DFT results

## YS2 (yttrium disulfide) (space group C2/m, no. 12)
r2SCAN+D3(BJ) results
formation energy: -2.13 eV/atom

## PtMg7 (space group Fm-3m, no. 225)
SevenNet-l3i5 (machine-learned potential) results
formation energy: -0.16 eV/atom

## Li2ZnGeSe4 (space group I-42m, no. 121)
DFT (PBEsol) results
formation energy: -0.73 eV/atom

## Ni4BPb (space group P4/mmm)
PET-OMat-S (machine-learned potential) results
formation energy: 0.02 eV/atom